Calculations on an In atom (with a share of the trapped electrons; neighbours O at 2.19, 2.21, 2.31 and 2.31 Å; nearest metal In at 2.83 Å; 3.45 Å from the defect) at interstitial H (charge -1; as a hydroxyl; nearest metals Ga at 2.5 Å, In at 2.7 Å, Zn at 3.0 Å, In at 3.4 Å and In at 3.5 Å) in a-InGaZnO4 obtained at a quenching rate of 270 K ps⁻¹ with r²SCAN (remark: a learned potential made the glass; it may ionize in a larger cell; metals trap two of the electrons, and in HSE06 such forms are almost never as stable as charge +1) yield a s-electron gain inside the atomic sphere vs. the same atom with no defect of 0.14. With PBEsol, we obtain for a rutile (100) TiO2/SiO2 SL (3 + 3 cation layers per period, relaxed at zero stress, P2/m, referred to the ideal rutile unit cell axes) (remark: not checked against measurements) an a of 4.459 Å, a b-axis lattice constant of 4.347 Å, a lattice parameter c of 2.805 Å, a volume per f.u. of 27.18 Å3 and a largest departure of a unit-cell angle from 90° of 0.2 degrees. Calculations on the aqueous cleavage of the Si-O bond of Si(CH2Cl)(OH)2-OSiH3 (a cluster model of a low-k film or a silane's monolayer) by OH⁻ (associative attack at 1 molar etchant, with 3 more water molecules included explicitly) with ωB97M-V/SMD//B3LYP-D4 (remark: this method missed its lab check) yield an Eel(reactant complex) − Eel(separated reactants) of -92.7 kJ mol⁻¹, a relative electronic energy of TS1 (Si–O formation and H transfer, separated reactants set to zero) of -38.7 kJ mol⁻¹, an electronic energy of INT (adduct) relative to infinitely separated reactants of -83.6 kJ mol⁻¹, an electronic energy ΔE of the second TS (rupture of the Si–O bond) measured from the separated reactants of -51.9 kJ mol⁻¹ and a relative electronic energy of the product complex (separated reactants set to zero) of -89.0 kJ mol⁻¹. Calculations on CF3COOH on Si(100)-(2×1) where every dimer carries one OH on one atom and one H on the other, the OH always on the same side of the row (coverage 0.85 per nm², reacted: 1 of its O on 1 Si, 1 of its C on 1 Si, inserted into a surface bond, and in the surface 1 Si-Si bond opened) with HSE06-D3//r2SCAN+rVV10 (remark: not checked against measurements; other products may be lower) yield an adsorption energy with surface reaction, referenced to the gas-phase molecule (exothermic negative) of -1.33 eV. With HISS, we obtain for O-deficient site (V_O) with added F close to the a-HfO2/a-In2O3 interface (distance from interface 1 into the amorphous HfO2: 5.4 Å) (remark: one site in one model; not checked against measurements) a fluorine binding energy (positive when bound, relative to the free atom) for a charge-conserving reaction at q = +1 of 7.39 eV. With DD-r2SCAN, we obtain for the (V_{Si}–P_{C}) defect complex in 4H-silicon carbide (space group #186) (hk configuration, Si(h) and C(k) sites, total magnetic moment 1 μ_B for q = 0 and 0 μ_B for q = -1) (remark: the same atoms are lower as another defect; the spin is unsure; it has rearranged away from the named sites) a generalized coordinate change ΔQ, charge states 0/-1 of 6.83 amu^½ Å and a maximum atomic displacement between charge states 0 and -1 of 0.99 Å. Calculations on gaseous SiH2ICH2CH3 with ωB97X-D3(BJ) yield a net dipole moment of 2.01 D. Calculations on a Ga atom (bonded to 5 O; 3.51 Å from the defect) at an O vacancy holding one H (charge +1; as H on metal; the missing O was bonded to 1 In and 2 Ga; nearest metals Ga at 1.8 Å, In at 1.9 Å, Ga at 2.2 Å, Ga at 3.6 Å and Ga at 3.7 Å) in a-In–Ga–Zn–O with cation ratio In:Ga:Zn = 1:2:1 with LAK on r2SCAN geometries (remark: such values missed their lab check; a learned potential made the glass; includes a lasting rearrangement of the glass) yield a ⁷¹Ga C_Q of -29.3 MHz.